Calculated properties

Task: estimate the r2SCAN result for Cd2InSbO6 [R3] (+2.25% uniaxial strain along [0001]) (remark: doubtful: two programs disagree under PBEsol).
Answer: orientationally averaged effective hole mass (harmonic average) 2.155 m_e